[WC] CoCu [P2/m]: near-Fermi-level density of states (DOS, window half-width ≈ 0.2 eV) = 0.856 states/eV per atom, near-E_F spin polarization = -60.43 %, maximum spin magnetic moment on a single atom = 1.569 μ_B
[DFT (PBEsol)] Ga₂AlAsSb₂ [I4̄m2, #119], (100) slab, 5.3 Å film: near-Fermi-level density of states (DOS, window half-width ≈ 0.2 eV) = 0.333 states/eV per atom
[r2SCAN meta-GGA] HfTiSi2 [Pmn21]: near-Fermi-level density of states (DOS, window half-width ≈ 0.2 eV) = 0.238 states/eV per atom
[DFT (PBE)] SRO [Pnma, #62], (001) slab, 5.5 Å film: near-Fermi-level density of states (DOS, window half-width ≈ 0.2 eV) = 0.964 states/eV per atom
[LDA (VWN)] Ce₂TeI₂ [R3̄m, #166]: near-Fermi-level density of states (DOS, window half-width ≈ 0.2 eV) = 3.385 states/eV per atom, near-E_F spin polarization = 83.50 %, maximum spin magnetic moment on a single atom = 1.006 μ_B
[DFT (PBE)] nickel indium antimonide (Ni₂InSb) [Pmn2₁, #31]: near-Fermi-level density of states (DOS, window half-width ≈ 0.2 eV) = 0.379 states/eV per atom
[DFT-LDA] HfSnS₂Se₂ [P2/m, #10], nanosheet, 2 layers (remark: doubtful): near-Fermi-level density of states (DOS, window half-width ≈ 0.2 eV) = 0.184 states/eV per atom
[DFT (PBEsol)] Zr, (0001) film, about 13 Å thick, with Nb for the outermost Zr: near-Fermi-level density of states (DOS, window half-width ≈ 0.2 eV) = 1.746 states/eV per atom
[r2SCAN+rVV10+SOC] intermetallic NaAuPb [Fmmm, #69]: near-Fermi-level density of states (DOS, window half-width ≈ 0.2 eV) = 0.285 states/eV per atom
[DFT (PBEsol)] RuCoAl4 [R-3m], (11-20) surface, 4.0 Å film: near-Fermi-level density of states (DOS, window half-width ≈ 0.2 eV) = 0.554 states/eV per atom
[DFT (PBEsol)] FeYAsS [P4/nmm, #129], (100) slab, 8.9 Å film: near-Fermi-level density of states (DOS, window half-width ≈ 0.2 eV) = 0.528 states/eV per atom, near-E_F spin polarization = -36.44 %, maximum spin magnetic moment on a single atom = 2.012 μ_B
[DFT-LDA] intermetallic MnFeCo [P3m1, #156], (112̄0) slab, 3.6 Å film (remark: doubtful): near-Fermi-level density of states (DOS, window half-width ≈ 0.2 eV) = 1.900 states/eV per atom